In3AlAs4 (P-43m), interstitial C, an ordered alloy / r²SCAN+rVV10 / shortest C–As separation, defect charge +2: 1.89 angstrom / shortest C–Al separation, defect charge +1: 1.89 angstrom / shortest C–As separation, defect charge 0: 1.85 angstrom